DFT results

Task: estimate the DFT (r2SCAN) result for tetragonal Sr<sub>3</sub>Al<sub>8</sub> (I4/mmm).
Answer: density ρ 2.96 g/cm^3, cohesive energy of the solid 3.37 eV/atom and DOS at the Fermi level 0.244 per eV per atom

Q: What does r2SCAN+U give for tetragonal Zn<sub>2</sub>CoF<sub>6</sub> (P4<sub>2</sub>/mnm)?
A: The density ρ is 4.84 g/cm^3 and the formation energy ΔE<sub>cp</sub> relative to the most competing phases is 1 meV/atom.

Task: estimate the r2SCAN+rVV10 result for InC (P-3m1).
Answer: density ρ 5.81 g/cm^3, formation energy ΔE<sub>cp</sub> relative to the most competing phases 30 meV/atom, cohesive energy of the solid 5.15 eV/atom and DOS at the Fermi level 0.21 per eV per atom

Task: estimate the DFT (r2SCAN) result for monoclinic Ba<sub>2</sub>Y<sub>2</sub>S<sub>5</sub> (P2/m).
Answer: density ρ 4.03 g/cm^3

Task: estimate the DFT (r2SCAN) result for tetragonal PtTe (P4<sub>2</sub>/mmc).
Answer: density ρ 10.09 g/cm^3, cohesive energy of the solid 4.29 eV/atom and DOS at the Fermi level 0.086 per eV per atom

Task: estimate the DFT (r2SCAN) result for monoclinic LaHfO (P2<sub>1</sub>/m).
Answer: density ρ 7.42 g/cm^3, formation energy ΔE<sub>cp</sub> relative to the most competing phases 397 meV/atom, cohesive energy of the solid 6.03 eV/atom and DOS at the Fermi level 0.47 per eV per atom

Q: What does r2SCAN+rVV10 give for Nd1 Pd2 Sn1 (P6_3/mcm) (spin-unpolarized)?
A: The density ρ is 9.55 g/cm^3 and the DOS at the Fermi level is 0.599 per eV per atom.

Q: What does r2SCAN+rVV10 give for orthorhombic V<sub>2</sub>O<sub>5</sub> (Cmm2) (no spin)?
A: The density ρ is 3.55 g/cm^3 and the cohesive energy of the solid is 5.90 eV/atom.
When V2O5 (Pmmn) is measured, the density is 3.357 g/cm³. When V2O5 (orthorhombic, Pmmn) is measured, the cohesive energy is 3802 kJ/mol (atomization energy at 0 K).

Task: estimate the r2SCAN+U result for Ni2SiO5 (P21/c).
Answer: density ρ 4.73 g/cm^3, formation energy ΔE<sub>cp</sub> relative to the most competing phases 148 meV/atom and DOS at the Fermi level 0.05 per eV per atom

Q: What does r2SCAN+U+rVV10 give for BaFe2O3(OH)2·9H2O (P-1)?
A: The density ρ is 2.52 g/cm^3 and the formation energy ΔE<sub>cp</sub> relative to the most competing phases is 42 meV/atom.

Task: estimate the r2SCAN+U result for monoclinic MgNiFeGaO<sub>5</sub> (Cm).
Answer: density ρ 5.13 g/cm^3 and formation energy ΔE<sub>cp</sub> relative to the most competing phases 136 meV/atom

Task: estimate the DFT (r2SCAN) result for Ba3YInSb4 (Pnma, orthorhombic).
Answer: density ρ 5.40 g/cm^3, formation energy ΔE<sub>cp</sub> relative to the most competing phases 81 meV/atom and cohesive energy of the solid 3.64 eV/atom

Task: estimate the DFT (r2SCAN) result for Nb3MnC (P4/nmm).
Answer: density ρ 7.79 g/cm^3, formation energy ΔE<sub>cp</sub> relative to the most competing phases 169 meV/atom, cohesive energy of the solid 6.22 eV/atom and DOS at the Fermi level 0.51 per eV per atom

Task: estimate the DFT (r2SCAN) result for orthorhombic Li<sub>3</sub>FeN<sub>2</sub> (Ibam).
Answer: density ρ 3.35 g/cm^3 and cohesive energy of the solid 3.58 eV/atom

Task: estimate the DFT (r2SCAN) result for monoclinic Sc<sub>4</sub>N (P2/m).
Answer: density ρ 3.26 g/cm^3, formation energy ΔE<sub>cp</sub> relative to the most competing phases 73 meV/atom, cohesive energy of the solid 4.99 eV/atom and DOS at the Fermi level 0.45 per eV per atom

Task: estimate the DFT (r2SCAN) result for tetragonal Al<sub>2</sub>RuO<sub>6</sub> (P-42<sub>1</sub>m).
Answer: density ρ 4.85 g/cm^3, formation energy ΔE<sub>cp</sub> relative to the most competing phases 108 meV/atom, cohesive energy of the solid 5.53 eV/atom and DOS at the Fermi level 0.22 per eV per atom